alpha-quartz SiO2 (P3221), B on Si's site next to P on Si's site, charge -1, spin 1/2, about C1 symmetry, nucleus: O with 1 B at 1.46 Å and 1 Si at 1.59 Å, 3.82 Å from the atom with the most spin / r2SCAN on HSE06 geometries (remark: this charge is never the stable one; in a test radical the isotropic part was over 25% off the all-electron value) / isotropic ¹⁷O hyperfine coupling a -7.34 MHz / axial ¹⁷O hyperfine coupling b (A∥ = a + 2b) -2.48 MHz